According to PBEsol (partly with r2SCAN force constants) + T-matrix and Boltzmann transport, the point defect P$_{\mathrm{i}}$ in 4H-silicon carbide (4H polytype, +1 charge state, free-carrier scattering neglected, directionally averaged) (remark: the same calculation in r2SCAN missed its lab check on dopants that give free carriers; the defect's scattering is probably a little low; from a small supercell, whose images affect the defect strongly) has a κ$_{ph}$ (T = 300 K, n$_{def}$ = 1 × 10¹⁷ cm⁻³) of 423 W/(m K), a κ$_L$ at 300 K with 1 × 10¹⁸ defects/cm³ of 401 W/(m K), a lattice thermal conductivity κ$_l$ (300 K, 1e19 defects/cm³) of 299 W/(m K) and a lattice thermal conductivity at 300 K for a defect concentration of 1 × 10²⁰ cm⁻³ of 146 W/(m K).